Calculated properties

formula	symmetry	system	method	remark	energy of the highest transition state relative to the substitutional impurity [eV]
cubic elemental tantalum	Im-3m, #229	interstitial Si (Si_i) diffusion	optB86b-vdW on r2SCAN geometries	the same calculation in r2SCAN missed its lab check	3.37